## Nb3W(110) in Fm-3m
r2SCAN+rVV10 results
E_vac − EF: 4.69 eV

## SrPdGa3 in Cmcm, (131) surface
GGA-PBEsol results
E_vac − EF: 3.80 eV

## ScNiB2(111) in Pnma, non-spin-polarized
r²SCAN results
E_vac − EF: 3.82 eV

## D019 Fe3Ge in P63/mmc, (10-10) surface
r²SCAN results
E_vac − EF: 4.65 eV

## Ce3Al4Si6(10-12) in P-3m1
r²SCAN results
E_vac − EF: 3.62 eV

## LuAgSb2 in P4/nmm, (104) surface
r²SCAN results
E_vac − EF: 4.25 eV

## Hf2C(0001) in P-3m1
r²SCAN results
E_vac − EF: 4.71 eV

## Pr3P2(010) in C2/m
r2SCAN+D4 results
E_vac − EF: 2.23 eV

## Zr4TiN5 in I4/m, (001) surface
r²SCAN results
E_vac − EF: 2.22 eV

## inverse perovskite Tm3InN(211)
r²SCAN results
E_vac − EF: 2.97 eV

## ZrAl3-type Pd3In(114)
r²SCAN results
E_vac − EF: 4.78 eV

## Zr6N(21-31) in P-31m
r2SCAN+rVV10 results
E_vac − EF: 3.65 eV

## TiV2C in Cmcm, (041) surface
r²SCAN results
E_vac − EF: 3.79 eV

## Ca3Cu4Sn4(110) in Immm
r²SCAN results
E_vac − EF: 3.25 eV

## NiAuIn2(02-21) in P-3m1, non-spin-polarized
RPBE results
E_vac − EF: 3.98 eV

## La2AlSb4(110) in P-4m2
r2SCAN+rVV10 results
E_vac − EF: 3.75 eV

## Zr5Sn3 in P63/mcm, (10-12) surface
r2SCAN+rVV10 results
E_vac − EF: 4.09 eV

## NbW8 in I4/mmm, (332) surface
r²SCAN results
E_vac − EF: 4.22 eV

## CrAs(10-10) in P6_3/mmc
r²SCAN results
E_vac − EF: 5.29 eV

## RbAu3Ga2(310) in Pnma
r²SCAN results
E_vac − EF: 3.62 eV

## CaRhBi(010) in Pnma
GGA-PBEsol results
E_vac − EF: 3.64 eV

## Ta3Ru4Cu(111) in Pmmm
r²SCAN results
E_vac − EF: 4.41 eV

## Sc3SnN2(10-12) in P6_3/mmc
r2SCAN+rVV10 results
E_vac − EF: 3.24 eV

## Ho2Al3Si2(001) in C2/m
r²SCAN results
E_vac − EF: 3.81 eV